{"compound": "cubic YSc₃O₆(111) surface", "space_group": "Ia3̄", "method": "DFT (PBEsol)", "ionization potential [eV]": 5.89}
{"compound": "Ba2CuO3", "space_group": "Immm", "system": "(001) surface", "method": "r2SCAN meta-GGA", "ionization potential [eV]": 2.03}
{"compound": "Sr3Lu4O9", "space_group": "R32", "system": "(02-27) surface", "method": "r2SCAN meta-GGA", "ionization potential [eV]": 3.81}
{"compound": "rhombohedral Y₂N(0001) surface", "space_group": "R3̄m", "method": "r2SCAN meta-GGA", "ionization potential [eV]": 3.79}
{"compound": "Pb2O3", "space_group": "P21/c", "system": "(100) surface", "method": "r2SCAN meta-GGA", "ionization potential [eV]": 5.66}
{"compound": "tetragonal LaYN₂(110) surface", "space_group": "P4/mmm", "method": "r2SCAN meta-GGA", "ionization potential [eV]": 2.73}
{"compound": "La3Sb5O12", "space_group": "I-43m", "system": "(100) surface", "method": "r2SCAN meta-GGA", "ionization potential [eV]": 4.48}
{"compound": "monoclinic In₃AsP₂(010) surface", "space_group": "Cc", "method": "r²SCAN+rVV10", "ionization potential [eV]": 5.32}